DFT results

bare a-HfO₂ modified by 2:1 F-for-O replacement (7.5/nm²), recoil ejection of HfF from the surface, collective outward surface-normal kick of HfF, 1 Hf-O and 5 Hf-F substrate bonds, Hf 2.21 Å below the highest atom, 1.19 nm² cell, 0 K by r2SCAN+rVV10 on r2SCAN geometries (remark: not checked against measurements; a learned potential made the glass) => energy cost of removing a neutral HfF group with both fragment and surface held rigid 22.18 eV
Si(100)-(2×1), with one NH2 and one H on each dimer, and every NH2 on the same side of the row, recoil ejection of Si from the surface, kick along the outward normal to the Si atom, which has 4 Si-Si bonds to the surface and lies 3.49 Å below the highest atom, 1.18 nm² cell at 0 K by r2SCAN (remark: this method missed its lab check on differences between elements' cohesive energies) => rigid dissociation energy for loss of neutral Si (no atoms relaxed) 8.92 eV